Computed values

At the r2SCAN with spin–orbit coupling level, NH4TcO4 (space group I41/a) shows a valence-band spin splitting of 0.00 meV, a k-linear spin-splitting coefficient of the valence band of 0.00 eV Å, a conduction-band spin splitting Δ$_c$ of 0.00 meV and a spin-splitting strength α in the conduction band of 0.00 eV Å. According to r2SCAN with spin–orbit coupling, C$_{13}$H$_{12}$O$_4$ (space group #4) has a valence-band spin splitting of 0.00 meV and a conduction-band spin splitting Δ$_c$ of 0.00 meV. At the r2SCAN with spin–orbit coupling level, CdH$_2$SCl$_2$ (space group #36) shows a valence-band spin splitting of 3 meV and a conduction-band spin splitting Δ$_c$ of 0.00 meV. According to r2SCAN with spin–orbit coupling, CsRbPdCl$_4$ (cesium rubidium palladium chloride) (space group #47) has a valence-band spin splitting of 0.00 meV, a k-linear spin-splitting coefficient of the valence band of 0.00 eV Å, a conduction-band spin splitting Δ$_c$ of 0.00 meV and a spin-splitting strength α in the conduction band of 0.00 eV Å. At the r2SCAN with spin–orbit coupling level, ordered Cs$_{0.6}$Rb$_{0.4}$I (space group #12) shows a valence-band spin splitting of 0.00 meV, a k-linear spin-splitting coefficient of the valence band of 0.00 eV Å, a conduction-band spin splitting Δ$_c$ of 0.00 meV and a spin-splitting strength α in the conduction band of 0.00 eV Å. According to r2SCAN with spin–orbit coupling, CsRb3H4 (space group I4/mmm) has a valence-band spin splitting of 0.00 meV, a k-linear spin-splitting coefficient of the valence band of 0.00 eV Å, a conduction-band spin splitting Δ$_c$ of 0.00 meV and a spin-splitting strength α in the conduction band of 0.00 eV Å. According to r2SCAN with spin–orbit coupling, CsRbPtF$_6$ (cesium rubidium platinum fluoride) (space group #163) has a valence-band spin splitting of 0.00 meV, a k-linear spin-splitting coefficient of the valence band of 0.00 eV Å, a conduction-band spin splitting Δ$_c$ of 0.00 meV and a spin-splitting strength α in the conduction band of 0.00 eV Å. According to r2SCAN with spin–orbit coupling, BiAsO4 (space group P21/c) has a valence-band spin splitting of 0.00 meV, a k-linear spin-splitting coefficient of the valence band of 0.00 eV Å, a conduction-band spin splitting Δ$_c$ of 0.00 meV and a spin-splitting strength α in the conduction band of 0.00 eV Å.